PBE0-D3(BJ)/SMD//B3LYP-D4 with no outer waters and a literature proton hydration energy run on aqueous half-reaction [NiCl3(H2O)3] + e⁻ ⇌ [NiCl3(H2O)3]⁻ (remark: the same calculation in ωB97M-V/SMD missed its lab check; the method's mean absolute error on like measurements is 0.38 V; spin-contaminated) finished: standard reduction potential on the SHE scale = 1.94 V
harmonic transition-state theory on r2SCAN+rVV10//rev-vdW-DF2 run on *Al(CH₃CH(CH₂)CH₃)3F → *Al(CH₃CH(CH₂)CH₃)2F + *CH₃CH(CH₂)CH₃ on Al₃Ti(110) (Al-terminated) (remark: the same calculation in rev-vdW-DF2 missed its lab check on barriers; an earlier saddle may be higher; only an estimate, as no saddle converged) finished: log10(k_f/s⁻¹) at 200 °C = 8.0, log10(k_f/s⁻¹) at 300 °C = 9.0, log10(k_f/s⁻¹) at 400 °C = 9.7, log₁₀(k_−1/s⁻¹), reverse step, per site with θ = 1 for each reacting adsorbate, T = 300 °C = 6.4